Simulation summary

Formula & Symmetry & System & Method & Result \\
\hline
C & #227 & substitutional Sc atom, most stable geometry for each charge state & r2SCAN & isotropic principal value of the elastic dipole (positive if it expands the crystal) (charge -1, Fermi level at the valence band top) 38.9 eV \\
second intermediate in the aqueous cleavage of the Hf-O bond of Hf(OH)3-OHf(OH)3 (a cluster model of HfO2) by oxalic acid & - & 3 further explicit waters, etchant at 1 mol/L, a path on which the metal first binds the new group; at this point: with the bond whole and a new group other than water on the metal & B3LYP-D4/C-PCM & Hf-O distance (bond to the leaving group) 2.204 Å \\